Task: estimate the r2SCAN+rVV10 result for trigonal PtSSe (space group P3m1, no. 156) (at a pressure of 6 GPa).
Answer: density of states within about 0.4 eV of the Fermi level 0.215 states/eV per atom

Q: What does r2SCAN give for monoclinic Sn3SiGe4 (space group Cm, no. 8) (-1.5% uniaxial deformation along [001]) (remark: without LO-TO splitting)?
A: The highest zone-center phonon frequency is 346 cm-1.